First-principles data

formula  space group  system  theory  remark  formation enthalpy [eV]
Y-Ir-Ni-Al compound Y3IrNi2Al3  P31m, #157  neutral missing Al atom, 27-atom cell, from the pure elements  DFT-r2SCAN  -  2.15
In2GaAl4P7  Imm2  neutral Al-on-In antisite, 28-atom cell, from the pure elements  DFT-PBEsol  -  -0.76
HfZrCN  P4mm  neutral N vacancy (next to 2 Hf and 4 Zr), 48-atom cell, from the pure elements  PET-OMat-S (machine-learned potential)  -  3.59
ZnSiO3  R32  neutral Si vacancy, 40-atom cell, from the pure elements  DFT-r2SCAN  -  11.92
Zr-V-W compound ZrV4W  F-43m, #216  neutral antisite vanadium on the Zr sublattice, 24-atom cell, from the pure elements  DFT-HSE06  doubtful: it includes the strain energy of another functional's geometry  0.06
chromium titanium oxide Cr2TiO4  Fddd, #70  neutral missing Cr atom, 28-atom cell, from the pure elements  DFT-PBEsol  doubtful  1.53
rubidium lanthanum thallium iodide RbLaTl2I6  R3, #146  neutral missing Tl atom (site 2 of 2), 30-atom cell, from the pure elements  r2SCAN+D3(BJ)-ATM  doubtful: it includes the strain energy of another functional's geometry  2.35
LiH2N  -  neutral missing H atom in a sheet, 48-atom cell, from the pure elements  LAK  doubtful: it includes the strain energy of another functional's geometry  2.31